We ran LAK on C15 NbCr2 (Fd-3m) and found that its m_spin(Nb) is 0.00 μ_B and its m_spin(Cr) is 2.46 μ_B.

When C14 NbMn2 is calculated with revPBE+D3, the m_spin(Nb) is 0.01 μ_B and the m_spin(Mn) is 0.77 μ_B.